Computed values

With SevenNet-l3i5 (machine-learned potential), we obtain for Ru₉Pt (space group P6̄m2, no. 187) (under an applied pressure of 4.5 GPa) a V/N of 14.0 Å^3/atom.

Calculations on ordered Zr₀.₅Ti₀.₅O₂ (space group P3̄m1, no. 164) with PBE+D3(BJ) yield a V/N of 12.9 Å^3/atom.